Simulation summary

scheelite NbLuO4 by HSE06 → a 5.138 angstrom, cell length c 10.85 angstrom, density ρ 7.697 g/cc, average nearest-neighbour interatomic distance 1.935 angstrom
In6N5As (space group P31m) by r2SCAN → a 6.349 angstrom, cell length c 5.930 angstrom, density ρ 6.690 g/cc, average nearest-neighbour interatomic distance 2.199 angstrom
anatase HfO2 (space group I41/amd), -1% uniaxial strain along [001] by r2SCAN → a 3.991 angstrom, cell length c 10.37 angstrom, density ρ 8.465 g/cc, average nearest-neighbour interatomic distance 2.053 angstrom, minimum first-shell distance around Hf 2.053 angstrom, maximum first-shell bond length around hafnium 2.112 angstrom; vs experiment: unstrained HfO2 (phase not stated): density = 10.108 g/cm³ (X-ray diffraction)
PdCu2Ir2 (space group #12) by r2SCAN → a 4.671 angstrom, cell parameter along the b axis 2.699 angstrom, cell length c 10.77 angstrom, density ρ 15.28 g/cc, average nearest-neighbour interatomic distance 2.629 angstrom, mean separation ⟨d⟩ between palladium and its 12 closest neighbors 2.663 angstrom
Mg3Cd3Se2Te4 (space group P3m1), +1% biaxial strain in the (0001) plane by r2SCAN → a 4.537 angstrom, cell length c 21.79 angstrom, density ρ 4.611 g/cc, average nearest-neighbour interatomic distance 2.725 angstrom, minimum first-shell distance around Te 2.786 angstrom, maximum first-shell bond length around tellurium 2.846 angstrom
PbTe (space group #194), ε_biax = -2.4% in the (11-20) plane by r2SCAN → a 4.494 angstrom, cell length c 7.739 angstrom, density ρ 8.016 g/cc, average nearest-neighbour interatomic distance 3.255 angstrom, minimum first-shell distance around Pb 3.255 angstrom, maximum first-shell bond length around lead 3.269 angstrom; vs experiment: unstrained PbTe (Fm-3m): density = 8.1 g/cm³
cubic Laves phase Cr2Ti by r2SCAN → a 6.823 angstrom, density ρ 6.351 g/cc, average nearest-neighbour interatomic distance 2.551 angstrom, minimum first-shell distance around Cr 2.412 angstrom, maximum first-shell bond length around chromium 2.412 angstrom; vs experiment: a = 6.944 Å (α, C15, MgCu2 type, Ti-rich side of homogeneity range)
CoLaH6 (space group #166) by r2SCAN → a 4.535 angstrom, cell length c 11.36 angstrom, density ρ 5.020 g/cc, average nearest-neighbour interatomic distance 1.640 angstrom, minimum first-shell distance around H 1.516 angstrom, maximum first-shell bond length around hydrogen 1.516 angstrom
ordered In2Se2.5S0.5 (space group #8), -2.4% strain applied along the [010] axis by r2SCAN+D3(BJ) → a 19.04 angstrom, cell parameter along the b axis 3.815 angstrom, cell length c 6.977 angstrom, density ρ 5.843 g/cc, average nearest-neighbour interatomic distance 2.613 angstrom, minimum first-shell distance around Se 2.616 angstrom
Zn2HgCd3Te6 (space group #156), under 1 GPa by HSE06 → a 4.504 angstrom, cell length c 22.18 angstrom, density ρ 6.114 g/cc, average nearest-neighbour interatomic distance 2.731 angstrom, minimum first-shell distance around Zn 2.645 angstrom, maximum first-shell bond length around zinc 2.714 angstrom
TaAu5 (space group P-62m) by r2SCAN → a 4.961 angstrom, cell length c 4.878 angstrom, density ρ 18.62 g/cc, average nearest-neighbour interatomic distance 2.806 angstrom
Ga3B2P3Sb2 (space group R3m), -0.5% biaxial strain in the (0001) plane by r2SCAN → a 3.774 angstrom, cell length c 47.25 angstrom, density ρ 4.849 g/cc, average nearest-neighbour interatomic distance 2.251 angstrom, minimum first-shell distance around B 1.969 angstrom, maximum first-shell bond length around boron 2.277 angstrom